Calculated properties

Formula & Case & Theory & Remark & Result \\
\hline
subsurface F interstitial in IrAl(110) (Al/Ir termination) & 2.0 F atoms/nm², most stable site 2.15 to 4.3 Å deep & r2SCAN+rVV10 on rescaled rev-vdW-DF2 geometries & the same calculation in rev-vdW-DF2 missed its lab check on pure metals & energy of absorption per F atom from HF gas, releasing ½ H2 gas (negative for exothermic uptake) 4.82 eV \\
subsurface interstitial C under the stepped Mo(321) surface & 1.8 C atoms/nm², most stable site up to 2.15 Å deep & BEEF-vdW on rescaled rev-vdW-DF2 geometries & the same calculation in rev-vdW-DF2 missed its lab check on pure metals & energy change on absorbing C from CH4(g) and releasing 2 H2(g) (negative if energetically favourable) 1.89 eV; energy relative to the adsorbed state C* 0.80 eV \\
Cl at a subsurface interstitial site of Ru(0001) & 1.7 Cl atoms/nm², most stable site 2.15 to 4.3 Å deep & RPBE on rescaled rev-vdW-DF2 geometries & the same calculation in rev-vdW-DF2 missed its lab check on pure metals; metastable, as a structure with a displaced host atom lies over 1 eV lower & energy of absorption per Cl atom from HCl gas, releasing ½ H2 gas (negative for exothermic uptake) 7.69 eV; energy relative to the adsorbed state Cl* 8.84 eV \\
subsurface interstitial H under the ferromagnetic Ni(111) surface & 2.1 H atoms/nm², most stable site 2.15 to 4.3 Å deep & rev-vdW-DF2 & this method missed its lab check on pure metals & absorption energy of H relative to ½ H2(g) (negative = exothermic) 0.17 eV; energy relative to the adsorbed state H* 0.71 eV \\
interstitial Cl in the subsurface of Si-terminated NiSi2(111) & 2.0 Cl atoms/nm², most stable site up to 2.58 Å deep & rev-vdW-DF2 & this method missed its lab check on pure metals; a host atom moved far off its site; metastable, as a structure with a displaced host atom lies over 1 eV lower & energy of absorption per Cl atom from HCl gas, releasing ½ H2 gas (negative for exothermic uptake) 4.39 eV; energy relative to the adsorbed state Cl* 5.68 eV \\
C at a subsurface interstitial site of Pd(111) & 1.7 C atoms/nm², most stable site 2.15 to 4.3 Å deep & RPBE on rescaled rev-vdW-DF2 geometries & the same calculation in rev-vdW-DF2 missed its lab check on pure metals & energy change on absorbing C from CH4(g) and releasing 2 H2(g) (negative if energetically favourable) 1.75 eV; energy relative to the adsorbed state C* -0.36 eV \\
subsurface interstitial H under the Cu(110) surface & 1.8 H atoms/nm², most stable site 2.15 to 4.3 Å deep & rev-vdW-DF2 & this method missed its lab check on pure metals & absorption energy of H relative to ½ H2(g) (negative = exothermic) 0.52 eV; energy relative to the adsorbed state H* 0.60 eV \\
interstitial P in the subsurface of Al-terminated RuAl(100) & 1.4 P atoms/nm², most stable site 2.15 to 4.3 Å deep & BEEF-vdW on rescaled rev-vdW-DF2 geometries & the same calculation in rev-vdW-DF2 missed its lab check on pure metals; metastable, as a structure with a displaced host atom lies over 1 eV lower & absorption energy of P relative to PH3(g) − 3/2 H2(g) (negative = exothermic) 2.70 eV; energy relative to the adsorbed state P* 4.07 eV \\
subsurface interstitial B under the Si-terminated tetragonal MoSi2(112) surface & 1.2 B atoms/nm², most stable site 2.15 to 4.3 Å deep & r2SCAN+rVV10 on rescaled rev-vdW-DF2 geometries & the same calculation in rev-vdW-DF2 missed its lab check on pure metals & absorption energy of B relative to BH3(g) − 3/2 H2(g) (negative = exothermic) -0.23 eV; energy relative to the adsorbed state B* -0.41 eV \\
B at a subsurface interstitial site of Al-terminated θ-CuAl2(001) & 1.4 B atoms/nm², most stable site up to 2.15 Å deep & r2SCAN+rVV10 on rescaled rev-vdW-DF2 geometries & the same calculation in rev-vdW-DF2 missed its lab check on pure metals & absorption energy of B relative to BH3(g) − 3/2 H2(g) (negative = exothermic) 0.42 eV; energy relative to the adsorbed state B* 0.52 eV \\
subsurface C interstitial in NiSi(111) (Ni/Si termination) & axes b < a < c, 1.3 C atoms/nm², most stable site up to 2.15 Å deep & BEEF-vdW on rescaled rev-vdW-DF2 geometries & the same calculation in rev-vdW-DF2 missed its lab check on pure metals; a host atom moved far off its site & energy change on absorbing C from CH4(g) and releasing 2 H2(g) (negative if energetically favourable) 2.99 eV; energy relative to the adsorbed state C* 1.06 eV \\
N at a subsurface interstitial site of Rh(100) & 1.7 N atoms/nm², most stable site 2.15 to 4.3 Å deep & r2SCAN+rVV10 on rescaled rev-vdW-DF2 geometries & the same calculation in rev-vdW-DF2 missed its lab check on pure metals & absorption energy of N relative to NH3(g) − 3/2 H2(g) (negative = exothermic) 2.59 eV; energy relative to the adsorbed state N* 2.27 eV \\
subsurface interstitial H under the Ru/Si-terminated CsCl-type RuSi(110) surface & 1.4 H atoms/nm², most stable site 2.15 to 4.3 Å deep & RPBE on rescaled rev-vdW-DF2 geometries & the same calculation in rev-vdW-DF2 missed its lab check on pure metals & absorption energy of H relative to ½ H2(g) (negative = exothermic) 1.52 eV; energy relative to the adsorbed state H* 1.62 eV \\
subsurface interstitial N under the Si-terminated MnP-type RhSi(011) surface & axes b < a < c, 1.3 N atoms/nm², most stable site 2.15 to 4.3 Å deep & RPBE on rescaled rev-vdW-DF2 geometries & the same calculation in rev-vdW-DF2 missed its lab check on pure metals; a whole plane shifted sideways, so it may depend on the slab's size & absorption energy of N relative to NH3(g) − 3/2 H2(g) (negative = exothermic) 3.39 eV; energy relative to the adsorbed state N* 1.53 eV \\
C at a subsurface interstitial site of Si-terminated tetragonal WSi2(112) & 1.2 C atoms/nm², most stable site 2.15 to 4.3 Å deep & r2SCAN+rVV10 on rescaled rev-vdW-DF2 geometries & the same calculation in rev-vdW-DF2 missed its lab check on pure metals; a host atom moved far off its site & energy change on absorbing C from CH4(g) and releasing 2 H2(g) (negative if energetically favourable) 4.61 eV; energy relative to the adsorbed state C* 2.26 eV \\
subsurface interstitial P under the Al-terminated Al3Ta(110) surface & 1.4 P atoms/nm², most stable site 2.15 to 5 Å deep & RPBE on rescaled rev-vdW-DF2 geometries & the same calculation in rev-vdW-DF2 missed its lab check on pure metals; metastable, as a structure with a displaced host atom lies over 1 eV lower & absorption energy of P relative to PH3(g) − 3/2 H2(g) (negative = exothermic) 3.78 eV; energy relative to the adsorbed state P* 4.35 eV \\